Simulation summary

At the r2SCAN level, Ni2In3 in P-3m1 shows an a-axis plasma energy of 5.5 eV and a plasma frequency ω_p along c of 4.3 eV.